Simulation summary

[HSE06 ΔSCF on r2SCAN+rVV10 geometries] SiO2 (amorphous, 4.1 surface OH per nm²), C atom (in C4H10AlO; bonded to 3 H and C; one of 2 alike) of reacted AlMe2(OiPr) (split into C4H10AlO (on O) and CH3 (on Si)), θ = 0.69 nm⁻² (remark: its lab check passed, but had no case like this; one small patch, and a learned potential made the glass; the surface is metastable, as it has a lower form; other products may be lower): C 1s XPS peak position on a binding-energy scale zeroed at the adsorbate-free surface's vacuum level and calibrated with one measured line = 290.34 eV